DFT results

Formula & Space group & Case & Method & Result \\
\hline
LaYGa2Al2 & P-3m1 & neutral La vacancy, 24-atom cell & r2SCAN & near-Fermi-level density of states (DOS, window half-width ≈ 0.4 eV) 0.533 states/eV per atom \\
orthorhombic ZrTiN & Pmmn & - & HISS & near-Fermi-level density of states (DOS, window half-width ≈ 0.4 eV) 0.491 states/eV per atom \\
cubic NbFeCo$_{4}$ & F$\bar{4}$3m & neutral Nb vacancy defect, 24-atom supercell & r2SCAN & near-Fermi-level density of states (DOS, window half-width ≈ 0.4 eV) 1.000 states/eV per atom; spin polarization ratio near the Fermi energy -54.46 %; net spin magnetisation per cell 36.79 Bohr magnetons; maximum atom-resolved spin moment 3.103 Bohr magnetons \\
tetragonal Y$_{2}$Ir$_{3}$CoGa$_{4}$ & P$\bar{4}$m2 & neutral Ir vacancy defect (4-fold site), 30-atom supercell & HISS & near-Fermi-level density of states (DOS, window half-width ≈ 0.4 eV) 0.380 states/eV per atom \\
orthorhombic YRhGe & Pnma & neutral Ge vacancy defect, 24-atom supercell & r²SCAN+D3(BJ) & near-Fermi-level density of states (DOS, window half-width ≈ 0.4 eV) 0.531 states/eV per atom \\
Pd4MgAl3 & Im-3m & - & AM05 & near-Fermi-level density of states (DOS, window half-width ≈ 0.4 eV) 0.354 states/eV per atom \\
orthorhombic LaRh$_{2}$Zn$_{5}$ & Immm & Ga dopant on a Zn site (9-fold site), substitution level 1/20 & PBEsol & near-Fermi-level density of states (DOS, window half-width ≈ 0.4 eV) 0.468 states/eV per atom \\
rhombohedral La$_{6}$Rh$_{2}$CoAu & R3 & neutral Rh vacancy defect (next to 1 Au and 6 La), 30-atom supercell & TM & near-Fermi-level density of states (DOS, window half-width ≈ 0.4 eV) 0.925 states/eV per atom \\
tetragonal CaNi$_{2}$SiAs & I4mm & Ga dopant on an As site, substitution level 1/5 & MS-PBEl & near-Fermi-level density of states (DOS, window half-width ≈ 0.4 eV) 0.586 states/eV per atom \\
tetragonal ScZr$_{2}$InN & P4/mmm & neutral Zr vacancy defect, 30-atom supercell & PBEsol & near-Fermi-level density of states (DOS, window half-width ≈ 0.4 eV) 0.556 states/eV per atom \\
TaWMoSe6 & Cm & neutral Mo-on-Se antisite (site 3 of 6), 27-atom cell & HSE12 & near-Fermi-level density of states (DOS, window half-width ≈ 0.4 eV) 0.208 states/eV per atom \\
tetragonal HfNiSi$_{2}$ & P4/nmm & - & HSE06 & near-Fermi-level density of states (DOS, window half-width ≈ 0.4 eV) 0.430 states/eV per atom \\
rhombohedral Mg$_{4}$Au$_{2}$Sn & R$\bar{3}$m & In dopant on a Sn site, substitution level 1/4 & OFR2 & near-Fermi-level density of states (DOS, window half-width ≈ 0.4 eV) 0.338 states/eV per atom \\
cubic MgRh$_{3}$B & Pm$\bar{3}$m & - & WC & near-Fermi-level density of states (DOS, window half-width ≈ 0.4 eV) 0.837 states/eV per atom \\
tetragonal Zr$_{2}$Pd$_{2}$Ag$_{2}$InAl & P$\bar{4}$m2 & Pb dopant on an In site, substitution level 1/4 & r2SCAN & near-Fermi-level density of states (DOS, window half-width ≈ 0.4 eV) 0.361 states/eV per atom \\
hexagonal Nb$_{4}$InGaC$_{2}$ & P$\bar{6}$m2 & neutral Ar at an interstitial site, 32-atom supercell & HSE06 & near-Fermi-level density of states (DOS, window half-width ≈ 0.4 eV) 0.317 states/eV per atom \\